At the Boltzmann equation in r2SCAN level, NiNbO4 (I41md, tetragonal) (remark: without scattering by spins) shows a κ_ph anisotropy ratio (max/min, 300 K, r2SCAN-BTE) of 1.34, a smallest principal value of the lattice thermal conductivity tensor at 300 K from the Boltzmann transport equation with r²SCAN of 5.25 W m⁻¹ K⁻¹ and a r²SCAN-calculated mean κ_ph at 300 K of 5.84 W m⁻¹ K⁻¹.

According to Boltzmann equation in r2SCAN, Y3CoO6 (Cmc21, orthorhombic) (remark: without scattering by spins) has a κ_ph anisotropy ratio (max/min, 300 K, r2SCAN-BTE) of 1.66, a smallest principal value of the lattice thermal conductivity tensor at 300 K from the Boltzmann transport equation with r²SCAN of 2.92 W m⁻¹ K⁻¹, a lattice thermal conductivity (κ_xx + κ_yy + κ_zz)/3 at 300 K (r2SCAN, BTE) of 3.72 W m⁻¹ K⁻¹ and a mean phonon thermal conductivity κ_ph at 300 K and 20 nm grain size calculated with the r2SCAN functional of 1.85 W m⁻¹ K⁻¹.

According to Boltzmann equation in r2SCAN, Cu6MnTaS8 (F-43m, cubic) (remark: without scattering by spins) has a κ_ph anisotropy ratio (max/min, 300 K, r2SCAN-BTE) of 1.00, a smallest principal value of the lattice thermal conductivity tensor at 300 K from the Boltzmann transport equation with r²SCAN of 5.27 W m⁻¹ K⁻¹ and a r²SCAN-calculated mean κ_ph at 300 K of 5.27 W m⁻¹ K⁻¹.

At the Boltzmann equation in r2SCAN+rVV10 level, MgHg2Te3 (Cc) shows a κ_ph anisotropy ratio (max/min, 300 K, r2SCAN-BTE) of 1.25, a smallest principal value of the lattice thermal conductivity tensor at 300 K from r²SCAN with van der Waals interactions of 0.402 W m⁻¹ K⁻¹, an average phonon linewidth-to-frequency ratio at 300 K from the Boltzmann transport equation with r2SCAN of 7.57 % and a lattice thermal conductivity (κ_xx + κ_yy + κ_zz)/3 at 300 K (r2SCAN, BTE) of 0.44 W m⁻¹ K⁻¹.

According to Boltzmann equation in r2SCAN, MgZn7O8 (P3m1) has a κ_ph anisotropy ratio (max/min, 300 K, r2SCAN-BTE) of 1.18, a smallest principal value of the lattice thermal conductivity tensor at 300 K from the Boltzmann transport equation with r²SCAN of 27.21 W m⁻¹ K⁻¹, an average phonon linewidth-to-frequency ratio at 300 K from the Boltzmann transport equation with r2SCAN of 0.90 % and a lattice thermal conductivity (κ_xx + κ_yy + κ_zz)/3 at 300 K (r2SCAN, BTE) of 28.84 W m⁻¹ K⁻¹.

According to Boltzmann equation in r2SCAN, Ag2ZnSiTe4 (I-4, tetragonal) has a κ_ph anisotropy ratio (max/min, 300 K, r2SCAN-BTE) of 1.06, a smallest principal value of the lattice thermal conductivity tensor at 300 K from the Boltzmann transport equation with r²SCAN of 1.21 W m⁻¹ K⁻¹, a mean relative phonon linewidth at 300 K (r2SCAN) of 3.8 % and a lattice thermal conductivity (κ_xx + κ_yy + κ_zz)/3 at 300 K (r2SCAN, BTE) of 1.26 W m⁻¹ K⁻¹.

At the Boltzmann equation in r2SCAN+rVV10 level, Hg2CdTe3 (Cc, monoclinic) (remark: without scattering by electrons) shows a κ_ph anisotropy ratio (max/min, 300 K, r2SCAN-BTE) of 1.20, a smallest principal value of the lattice thermal conductivity tensor at 300 K from the Boltzmann transport equation with r²SCAN of 0.47 W m⁻¹ K⁻¹ and a lattice thermal conductivity (κ_xx + κ_yy + κ_zz)/3 at 300 K (r2SCAN, BTE) of 0.53 W m⁻¹ K⁻¹.

According to Boltzmann equation in r2SCAN+rVV10, MnTi2S6 (P-3m1) (remark: without scattering by spins) has a κ_ph anisotropy ratio (max/min, 300 K, r2SCAN-BTE) of 14.13, a smallest principal value of the lattice thermal conductivity tensor at 300 K from the Boltzmann transport equation with r²SCAN of 1.47 W m⁻¹ K⁻¹ and an average lattice thermal conductivity at 300 K (r2SCAN+rVV10) of 14.33 W m⁻¹ K⁻¹.

At the Boltzmann equation in r2SCAN+rVV10 level, Zn2SiTe4 (I-42m, tetragonal) shows a κ_ph anisotropy ratio (max/min, 300 K, r2SCAN-BTE) of 1.45, a smallest principal value of the lattice thermal conductivity tensor at 300 K from the Boltzmann transport equation with r²SCAN of 4.73 W m⁻¹ K⁻¹, a mean relative phonon linewidth at 300 K (dispersion-corrected r2SCAN) of 1.0 % and a lattice thermal conductivity (κ_xx + κ_yy + κ_zz)/3 at 300 K (r2SCAN, BTE) of 5.43 W m⁻¹ K⁻¹.

According to Boltzmann equation in r2SCAN, manganese aluminum oxide spinel (remark: without scattering by spins) has a κ_ph anisotropy ratio (max/min, 300 K, r2SCAN-BTE) of 1.00, a smallest principal value of the lattice thermal conductivity tensor at 300 K from the Boltzmann transport equation with r²SCAN of 17.30 W m⁻¹ K⁻¹ and a r²SCAN-calculated mean κ_ph at 300 K of 17.3 W m⁻¹ K⁻¹.

According to Boltzmann equation in r2SCAN, ordered Mg0.2Zn0.8O (P3m1, trigonal) has a κ_ph anisotropy ratio (max/min, 300 K, r2SCAN-BTE) of 1.88, a smallest principal value of the lattice thermal conductivity tensor at 300 K from the Boltzmann transport equation with r²SCAN of 19.00 W m⁻¹ K⁻¹, a mean relative phonon linewidth at 300 K (r2SCAN) of 0.8 % and a lattice thermal conductivity (κ_xx + κ_yy + κ_zz)/3 at 300 K (r2SCAN, BTE) of 30.19 W m⁻¹ K⁻¹.

At the Boltzmann equation in r2SCAN level, Mg2GaCr3S8 (R-3m, rhombohedral) (remark: without scattering by spins) shows a κ_ph anisotropy ratio (max/min, 300 K, r2SCAN-BTE) of 1.07, a smallest principal value of the lattice thermal conductivity tensor at 300 K from the Boltzmann transport equation with r²SCAN of 10.21 W m⁻¹ K⁻¹ and a r²SCAN-calculated mean κ_ph at 300 K of 10.71 W m⁻¹ K⁻¹.

According to Boltzmann equation in r2SCAN+rVV10, CdIn4Sb4S (R3m, rhombohedral) (remark: without scattering by electrons) has a κ_ph anisotropy ratio (max/min, 300 K, r2SCAN-BTE) of 1.13, a smallest principal value of the lattice thermal conductivity tensor at 300 K from the Boltzmann transport equation with r²SCAN of 4.87 W m⁻¹ K⁻¹ and an average lattice thermal conductivity at 300 K (r2SCAN+rVV10) of 5.28 W m⁻¹ K⁻¹.

At the Boltzmann equation in r2SCAN+rVV10 level, AgCuHgSnTe4 (I-4, tetragonal) (remark: without scattering by electrons) shows a κ_ph anisotropy ratio (max/min, 300 K, r2SCAN-BTE) of 1.05, a smallest principal value of the lattice thermal conductivity tensor at 300 K from the Boltzmann transport equation with r²SCAN of 1.31 W m⁻¹ K⁻¹ and an average lattice thermal conductivity at 300 K (r2SCAN+rVV10) of 1.36 W m⁻¹ K⁻¹.

At the Boltzmann equation in r2SCAN level, wurtzite manganese(II) selenide (remark: without scattering by spins) shows a κ_ph anisotropy ratio (max/min, 300 K, r2SCAN-BTE) of 1.16, a κ_lat along the lowest-conductivity axis (T = 300 K, r²SCAN) of 8.90 W m⁻¹ K⁻¹ and a lattice thermal conductivity (κ_xx + κ_yy + κ_zz)/3 at 300 K (r2SCAN, BTE) of 9.34 W m⁻¹ K⁻¹.

At the Boltzmann equation in r2SCAN+rVV10 level, Si2Te (Cmcm, orthorhombic) (remark: without scattering by electrons) shows a κ_ph anisotropy ratio (max/min, 300 K, r2SCAN-BTE) of 19.48, a smallest principal value of the lattice thermal conductivity tensor at 300 K from the Boltzmann transport equation with r²SCAN of 1.29 W m⁻¹ K⁻¹, a lattice thermal conductivity (κ_xx + κ_yy + κ_zz)/3 at 300 K (r2SCAN, BTE) of 14.57 W m⁻¹ K⁻¹ and an orientationally averaged lattice contribution to the thermal conductivity for a crystallite size of 20 nm at 300 K (vdW-corrected r2SCAN) of 5 W m⁻¹ K⁻¹.

At the Boltzmann equation in r2SCAN level, Mg2Al3CrS8 (R-3m, rhombohedral) (remark: without scattering by spins) shows a κ_ph anisotropy ratio (max/min, 300 K, r2SCAN-BTE) of 1.20, a smallest principal value of the lattice thermal conductivity tensor at 300 K from the Boltzmann transport equation with r²SCAN of 11.52 W m⁻¹ K⁻¹ and a lattice thermal conductivity (κ_xx + κ_yy + κ_zz)/3 at 300 K (r2SCAN, BTE) of 12.27 W m⁻¹ K⁻¹.

According to Boltzmann equation in r2SCAN+rVV10, Ga2PbTe (I-42d, tetragonal) (remark: without scattering by electrons; metallic, and in good metals electrons carry most of the heat; the lattice part leaves out scattering by electrons, so may be too high) has a κ_ph anisotropy ratio (max/min, 300 K, r2SCAN-BTE) of 1.21, a smallest principal value of the lattice thermal conductivity tensor at 300 K from the Boltzmann transport equation with r²SCAN of 3.95 W m⁻¹ K⁻¹ and an average lattice thermal conductivity at 300 K (r2SCAN+rVV10) of 4.51 W m⁻¹ K⁻¹.

At the Boltzmann equation in r2SCAN+rVV10 level, Sc4C3 (I-43d, cubic) shows a κ_ph anisotropy ratio (max/min, 300 K, r2SCAN-BTE) of 1.00, an average phonon linewidth-to-frequency ratio at 300 K from the Boltzmann transport equation with r2SCAN of 0.97 % and a lattice thermal conductivity (κ_xx + κ_yy + κ_zz)/3 at 300 K (r2SCAN, BTE) of 11.32 W m⁻¹ K⁻¹.

According to Boltzmann equation in r2SCAN, SrAs2P (C2/m, monoclinic) (remark: without scattering by electrons) has a κ_ph anisotropy ratio (max/min, 300 K, r2SCAN-BTE) of 2.03, a smallest principal value of the lattice thermal conductivity tensor at 300 K from the Boltzmann transport equation with r²SCAN of 1.82 W m⁻¹ K⁻¹ and a r²SCAN-calculated mean κ_ph at 300 K of 2.75 W m⁻¹ K⁻¹.

At the Boltzmann equation in r2SCAN level, Ba3Fe2O6 (I4/mmm, tetragonal) (remark: without scattering by spins) shows a κ_ph anisotropy ratio (max/min, 300 K, r2SCAN-BTE) of 1.44, a smallest principal value of the lattice thermal conductivity tensor at 300 K from the Boltzmann transport equation with r²SCAN of 3.49 W m⁻¹ K⁻¹ and a r²SCAN-calculated mean κ_ph at 300 K of 4.5 W m⁻¹ K⁻¹.

At the Boltzmann equation in r2SCAN level, ScNbN2 (P63/mmc, hexagonal) (remark: without scattering by electrons) shows a κ_ph anisotropy ratio (max/min, 300 K, r2SCAN-BTE) of 1.64, a smallest principal value of the lattice thermal conductivity tensor at 300 K from the Boltzmann transport equation with r²SCAN of 50.83 W m⁻¹ K⁻¹, a lattice thermal conductivity (κ_xx + κ_yy + κ_zz)/3 at 300 K (r2SCAN, BTE) of 72.65 W m⁻¹ K⁻¹ and a mean phonon thermal conductivity κ_ph at 300 K and 20 nm grain size calculated with the r2SCAN functional of 13.8 W m⁻¹ K⁻¹.

At the Boltzmann equation in r2SCAN level, Ce3VO6 (R-3, rhombohedral) (remark: without scattering by electrons or spins) shows a κ_ph anisotropy ratio (max/min, 300 K, r2SCAN-BTE) of 1.35, a smallest principal value of the lattice thermal conductivity tensor at 300 K from the Boltzmann transport equation with r²SCAN of 4.20 W m⁻¹ K⁻¹, a lattice thermal conductivity (κ_xx + κ_yy + κ_zz)/3 at 300 K (r2SCAN, BTE) of 5.18 W m⁻¹ K⁻¹ and a mean phonon thermal conductivity κ_ph at 300 K and 20 nm grain size calculated with the r2SCAN functional of 1.89 W m⁻¹ K⁻¹.

According to Boltzmann equation in r2SCAN, Y3RuO7 (C2221, orthorhombic) (remark: without scattering by spins) has a κ_ph anisotropy ratio (max/min, 300 K, r2SCAN-BTE) of 1.65, a smallest principal value of the lattice thermal conductivity tensor at 300 K from the Boltzmann transport equation with r²SCAN of 1.87 W m⁻¹ K⁻¹ and a r²SCAN-calculated mean κ_ph at 300 K of 2.29 W m⁻¹ K⁻¹.